Calculated properties

PET-OMat-S+D3(BJ) (machine-learned potential) run on Na₃TaF₈ (sodium octafluorotantalate) (space group C2/c), +2% (100) biaxial strain finished: energy relative to the unstrained cell = 2.143 meV/atom, mean in-plane stress, positive in tension = 1.361 GPa
r²SCAN run on CuAgCrO₄ (space group I-4) finished: mean electron effective mass = 0.66 electron masses
r2SCAN+D3(BJ) run on Mo₂NbSnS₈ (space group Amm2), -2.4% [001] uniaxial strain, lateral dimensions fixed finished: density of states within about 0.4 eV of the Fermi level = 0.361 states/eV per atom, energy relative to the unstrained cell = 5.146 meV/atom, uniaxial stress, positive in tension = -3.650 GPa
PET-OMat-S (machine-learned potential) run on WMo2Ni2 (space group I4mm) finished: formation energy = 0.02 eV per atom